PBEsol predicts that TiTaW(112̄0) [No. 156] (4.5 Å thick) has a density of states within about 0.2 eV of the Fermi energy of 1.516 states/eV per atom.